Simulation summary

compound	method	remark	hop-over (roll-over) step-descent rate per path at 25 °C [s⁻¹]	hop-over (roll-over) step-descent rate per path at 100 °C [s⁻¹]	hop-over (roll-over) step-descent rate per path at 250 °C [s⁻¹]	hop-over (roll-over) step-descent rate per path at 400 °C [s⁻¹]
a single Mn adatom at a B step (with a triangular microfacet) of Cu(111)	transition-state theory on PBEsol with r2SCAN+rVV10's prefactor	the same calculation in r2SCAN+rVV10 missed its lab check on barriers	320	30000	5.1e+06	8.9e+07